Computed values

| compound | symmetry | theory | remark | net magnetic moment [μB/atom] |
|---|---|---|---|---|
| Fe2Co2Al3Si | P4/mmm | PBEsol | doubtful | 0.11 |